DFT results

With PBEsol ΔSCF on r2SCAN+rVV10 geometries, we obtain for a surface Co atom (bonded to H and 9 Co; level with the adsorbate-free surface's top heavy atom; one of 3 alike) beside reacted HCl (split into Cl (on Co) and H (on Co)) on bare Co(0001) slab (1.19 nm⁻² coverage) (remark: its calibration, in a metal, may not carry over; other products may be lower; about the mean of a spin-split line) a core-level Co 2p3/2 binding energy (from the Fermi level, calibrated to one measured line) of 778.22 eV.